Calculated properties

transition-state theory on optB88-vdW//r²SCAN+rVV10 (no better than guessing on published processes) run on bare copper(111) versus amorphous HfO2, OH coverage 6.7 nm⁻², initial uptake of bis(cyclopentadienyl)dimethylhafnium after the inhibitor (dimethylamino)trimethylsilane (100 Pa; a full layer wherever it stays), precursor gas at 10 Pa (remark: r2SCAN+rVV10 missed its lab check on sticking probabilities; first steps on ideal surfaces, not a film's selectivity; one patch of a glass that a learned potential made; the limits are for a further step that takes 1 s or no time; this approach missed its lab check on selectivity; uptake on Cu(111) may be too high; uptake on HfO2 is rough) finished: lower bound on the base-10 logarithm of the uptake rate on Cu(111) relative to HfO2 at 150 °C = 8.5, lower bound on the base-10 logarithm of the uptake rate on Cu(111) relative to HfO2 at 250 °C = 6.8, upper estimate of log10 of the uptake rate on Cu(111) relative to HfO2 at 150 °C = 14.2, upper estimate of log10 of the uptake rate on Cu(111) relative to HfO2 at 250 °C = 11.6